Tl3Y2Br9 (space group P-3m1)
functional: r²SCAN+rVV10
formation energy from the elements: -1.58 eV per atom

Cs2OsF6 (space group P-3m1)
functional: r²SCAN+rVV10
formation energy from the elements: -2.57 eV per atom

Ba2ThSe6 (space group I41/amd)
functional: r²SCAN+rVV10
formation energy from the elements: -1.79 eV per atom

C2N2S4 (space group C2)
functional: r²SCAN+D4
formation energy from the elements: 0.42 eV per atom

Au3NbTe4 (space group P-43m)
functional: r²SCAN+rVV10
formation energy from the elements: -0.24 eV per atom

CsCrCl3 (space group P3121)
functional: r²SCAN+U
formation energy from the elements: -1.76 eV per atom

La3Y5Mg5Zn2 (space group I4mm)
functional: r²SCAN
formation energy from the elements: -0.17 eV per atom

Lu2Zr3O9 (space group P1)
functional: r²SCAN
formation energy from the elements: -3.77 eV per atom

Cs3MoO3 (space group P-1)
functional: r²SCAN
formation energy from the elements: -1.65 eV per atom

AsSCl (space group Pnma)
functional: r²SCAN+rVV10
formation energy from the elements: -0.46 eV per atom

Th2Ru3Ir3B4 (space group P6/mmm)
functional: r²SCAN
formation energy from the elements: -0.68 eV per atom

K3NiF6 (space group I4/mmm)
functional: r²SCAN+U
formation energy from the elements: -2.62 eV per atom

NaBa2OsO6 (space group Fm-3m)
functional: r²SCAN
formation energy from the elements: -2.21 eV per atom

Na2Nb4O11 (space group Cm)
functional: r²SCAN
formation energy from the elements: -2.79 eV per atom

YTa4Se4S4 (space group F-43m)
functional: GGA-PBE
formation energy from the elements: -1.00 eV per atom

Cs2Zn3Te4 (space group Ibam)
functional: GGA-PBE
formation energy from the elements: -0.72 eV per atom